Simulation summary

At the DFT-r2SCAN level, an O atom (bonded to 4 In; 2.77 Å from the defect) at an O vacancy (charge +2; the missing O was bonded to 3 In; nearest metals In at 2.5 Å, In at 2.7 Å, In at 2.8 Å, In at 2.9 Å and In at 3.6 Å) in a-In2O3 (remark: not checked against measurements; a learned potential made the glass; without the cell's charged background, about 0.2 eV higher per unit of positive charge; with the core hole its sign may differ) shows a ΔEB(O 1s, initial state) with respect to the pristine-film O average of 0.19 eV and an initial-state O 1s core-level shift (CLS) from the same atom's binding energy in the pristine structure of 0.38 eV.
According to PBE0-D3(BJ)//ωB97X-D3(BJ), gaseous LaF3 (name: lanthanum trifluoride) has a vertical IE of 12.15 eV and an AIE of 11.54 eV.
According to HISS, O vacancy with added F near the amorphous HfO2/amorphous InGaZn4O7 interface (in the amorphous InGaZn4O7, 0.1 Å away from interface 2) (remark: one site in one model; a lower structure may be missing; not checked against measurements) has a passivation energy with respect to molecular F2 for EF at midgap of amorphous InGaZn4O7 (exothermic < 0) of -3.36 eV and a reaction energy for passivating the defect with HF and liberating 1/2 H2, Fermi level at the middle of the amorphous InGaZn4O7 band gap (exothermic negative) of -0.32 eV.
According to DFT-HSE06, polar o-ZrO2 with 18.8% of the cations replaced by Fe and 4.69% of the O sites left vacant as compensation (cell and ions relaxed to zero stress, single Zr26Fe6O61 SQS cell) (remark: not checked against measurements) has a Hill bulk modulus, BH of 146 GPa and a Hill-averaged shear modulus of 71 GPa.
At the rev-vdW-DF2 on r2SCAN+rVV10 geometries level, one triplet O2 molecule in SiO2 (amorphous) (at the bottleneck of one simulation cell, in a ring of 7 Si and 7 O, centered 2.1 Å from the nearest atom of the unperturbed glass, shortest O–O contact 2.59 Å) (remark: not checked against measurements; a learned potential made the glass; the search can miss sites where the gas takes an electron or reacts) shows an overall permeation barrier along the optimal minimum-energy path (MEP) through the glass, referenced to the isolated gas species of 0.60 eV and an activation energy for diffusion, from the most stable site to the top of the easiest path through the glass of 0.85 eV.
According to harmonic transition-state theory on rev-vdW-DF2, the reaction Al(C2H5)3* → Al(C2H5)2* + C2H5* on Al/Ni-terminated NiAl(110) precovered with 6.4 Cl per nm² (0.94 nm² cell) (remark: this method missed its lab check on clean surfaces' barriers; the layer rearranges into a higher form than its reference, and a lower one may exist; it may split as it lands; the search may have missed a lower arrangement of the layer; may be too fast, as any rise to the separated fragments isn't counted) has a 200 °C forward rate constant, log10(k/s⁻¹) of 10.1, a 300 °C forward rate constant, log10(k/s⁻¹) of 10.3 and a 400 °C forward rate constant, log10(k/s⁻¹) of 10.5.
At the DFT-PBEsol level, Sn3Ca4O10 [P2_1/c] (remark: the Ruddlesden-Popper cell can't hold tilts that may lower it) shows a static k value (at 0 K) of 15.4.
According to HSE06 ΔSCF on r2SCAN geometries, a Cl–Ge defect pair (Cl_O–Ge_Al) in alpha-Al2O3 [R-3c] (charge 0, atom: Cl with 3 Al at 2.13 to 2.24 Å, 1 Ge at 2.46 Å and 5 O at 2.70 to 2.74 Å, part of the defect) (remark: such values missed their lab check, which had only other elements) has a Cl 2p binding energy minus that of chlorine substituting for oxygen in charge state +1 of -1.01 eV.
At the DFT-PBEsol level, Al/W co-substituted Hf0.5Zr0.5O2 (monoclinic, P21/c) with cation fractions of 12.5% and 6.25%, respectively (cell and ions relaxed to zero stress, single Hf13Zr13Al4W2O64 SQS cell) shows a mean static dielectric constant at fixed strain of 20.6, a smallest principal component of the clamped static dielectric tensor of 16.2, a middle eigenvalue of the static dielectric tensor at fixed strain of 20.9 and an ε_max^S (static, largest principal value) of 24.7.
According to ωB97M-V/SMD//B3LYP-D4 with no outer waters, the aqueous-phase conversion of [In(H2O)6]³⁺ to [In(C2O4)(H2O)4]⁺ by uptake of C2O4²⁻ and loss of 2 H2O (ligand, in any protonation state: oxalate) (remark: this method missed its lab check; the method's mean absolute error on like measurements is 8.1 log units) has a base-10 logarithm of the binding constant K at 25 °C of 20.5 and a standard free energy of reaction (ΔG°_r, 25 °C) of -116.9 kJ/mol.
According to rev-vdW-DF2, the band of the Si-C stretch of CH bonded to C and Si (mixed with the motion of the slab's own bonds; 2 modes per cell) at the reacting site after the step C2H2(g) → C2H2* (at the two atoms of one dimer (bare Si and bare Si)) on otherwise H-covered Si(001)-2×1 (2.4 nm² cell) (remark: the product may have lower forms) has an intensity-weighted mean harmonic frequency of 688 1/cm.
At the r2SCAN+rVV10 level, atomic O adsorbed on hydroxylated bixbyite Y2O3(111), with 3.1 bridging OH per nm² (surface coverage 0.52 /nm²) (remark: not checked against measurements; a bond of the surface opens) shows an adsorption energy (negative if bound) of -3.02 eV and an E_ads (vs. ½ O2) of -0.18 eV.
At the scalar-relativistic MP2 level, the argon–manganese neutral-atom pair in isolation (state: lowest found, energy reference: free atoms) (remark: not checked against measurements) shows an interatomic potential at 0.25 Å of 5421.8 eV, an interatomic potential at 0.3 Å of 3552.1 eV, an interatomic potential at 0.35 Å of 2406.6 eV, an interatomic potential at 0.4 Å of 1674.3 eV, an interatomic potential at 0.45 Å of 1202.8 eV and an interatomic potential at 0.5 Å of 892.4 eV.
At the r2SCAN+rVV10 with HSE06 band edges level, Na incorporated on the Mo sublattice in 2H-MoSe2 (atoms exchanged with reservoirs of the pure elements) (remark: not checked against measurements) shows a formation energy (EF = Eg/2) of 4.30 eV and an equilibrium charge state for a mid-gap Fermi level of -1 e.
According to LC-ωPBE-D3(BJ)/SMD//B3LYP-D4, the aqueous cleavage of the Ge-O bond of Ge(OH)3-OSiH3 (a cluster model of SiGe's oxide) by acetic acid (3 further explicit waters, etchant at 1 mol/L, associative path) (remark: this method missed its lab check; in ωB97M-V/SMD it lies below a neighboring minimum, so is no barrier from that side) has an activation free energy ΔG‡ from the isolated reactants to TS1 at 25 °C (H transfer with formation of the Ge-O bond) of 38.7 kJ/mol.
At the HSE06 on r2SCAN geometries level, an O atom (bonded to 1 In, 1 Ga and 2 Zn; 3.42 Å from the defect) at an O vacancy (charge +2; the missing O was bonded to 1 Ga and 3 Zn; nearest metals Ga at 2.3 Å, Zn at 2.6 Å, Zn at 3.1 Å, Zn at 3.5 Å and Ga at 3.6 Å) in reduced-density amorphous InGaZnO4 (ρ = 5.53 g cm⁻³) (remark: such values missed their lab check; a learned potential made the glass; the sign means little, as η is near 1) shows a nuclear quadrupole coupling constant C_Q of ¹⁷O of 2.39 MHz.
At the scalar-relativistic PBE0 level, the potassium–iodine neutral-atom pair in isolation (state: lowest found, energy reference: free atoms) (remark: not checked against measurements) shows an interatomic potential at 2 Å of 4.040 eV, an interatomic potential at 2.2 Å of 0.259 eV, an interatomic potential at 2.4 Å of -1.805 eV and an interatomic potential at 2.6 Å of -2.858 eV.
At the r2SCAN+rVV10 level, a 3-atom Cu cluster on bare monoclinic HfO2(-111) (lowest flat-lying form) shows a minimum Cu–Cu distance within the cluster of 2.29 angstrom, a d_min(O_surf) of 1.90 angstrom, a cluster charge by Bader (QTAIM) partitioning of 0.16 e, a net Hirshfeld spin moment of the cluster of 0.6 μ_B and an adhesion energy from a single-point free-cluster reference at the supported geometry (positive if bound) of 3.56 eV.
At the DLPNO-CCSD(T)/CBS//B3LYP-D4 plus ωB97M-V/SMD solvation level, the Ge–H bond-breaking reaction of GeH3-H with HF in water (with 3 extra water molecules treated explicitly, 1 mol L⁻¹ etchant, direct pathway involving no adduct) (remark: this method missed its lab check; the change with temperature is unreliable; ωB97M-V's barriers for Ge and SiGe are far above those from measured etch rates) shows a log10 of the per-bond transition state theory rate in s⁻¹ at 80 °C in 1 M etchant of -12.2.
According to LAK on r2SCAN geometries, an O atom (bonded to 3 Ga; 2.77 Å from the defect) at interstitial H (charge -1; as a hydroxyl; nearest metals Ga at 2.4 Å, Ga at 2.6 Å, Ga at 2.6 Å, Ga at 2.8 Å and Zn at 2.8 Å) in a-Ga-Zn-O (cation ratio Ga:Zn = 5:1) (remark: such values missed their lab check; a learned potential made the glass; it may ionize in a larger cell; metals trap two of the electrons, and in HSE06 such forms are almost never as stable as charge +1; includes a lasting rearrangement of the glass; the sign means little, as η is near 1) has a nuclear quadrupole coupling constant C_Q of ¹⁷O of 3.55 MHz.
According to ωB97M-V/SMD//B3LYP-D4, the first transition state in the aqueous oxidation of the Si-H bond of Si(SiH3)2F-H (a cluster model of silicon) by peracetic acid (3 further explicit waters, etchant at 1 mol/L, multistep oxidation; at this point: Si-O forms and 2 H transfers) has a Wiberg bond order (WBO) of the silicon–hydrogen bond to the leaving group of 0.89, a partial charge on the central Si from IAO population analysis of 0.76 e, an IAO partial charge of the leaving hydrogen atom of -0.17 e and a Si-O WBO (bond being formed) of 0.36.
At the transition-state theory on r2SCAN+rVV10 level, the reaction [C5H14NSi]* + Ru(EtCp)2 → EtCp* + [C5H14NSi]Ru(EtCp)* (Ru(EtCp)2 = bis(ethylcyclopentadienyl)ruthenium) at a full inhibitor layer of (dimethylamino)trimethylsilane (bound by SiMe3(NMe2) → SiC5H14N* + ½ H2; 1.9 per nm²) on bare Ru(0001) surface (at a gas pressure of 10 Pa, in a 1.57 nm² simulation cell) (remark: not checked against measurements; from a constrained structure, not a true saddle; with estimated vibrations) shows a lg(A/s⁻¹) for the forward reaction of the adsorbed reactant, T = 250 °C of 12.7 and a log10 of the forward rate constant from the adsorbed state (s⁻¹) at 250 °C of -33.6.
At the HSE06 (partly with r2SCAN force constants) + T-matrix and Boltzmann transport level, S incorporated on the N sublattice in zinc-blende BN (1×10²⁰ cm⁻³ of defects in the +1 charge state, neglecting phonon-carrier scattering) (remark: the same calculation in r2SCAN missed its lab check on dopants that give free carriers) shows a lattice thermal conductivity κL at room temperature in the mass-only approximation for defect scattering of 582 W/m·K.
According to HSE06 on r2SCAN+rVV10 geometries, zinc blende GaN with Er on 4.17% of the cation sites (stress-free, one quasi-random Ga46Er2N48 cell) (remark: not checked against measurements) has an energy relative to the wurtzite phase of 24.9 meV per formula unit.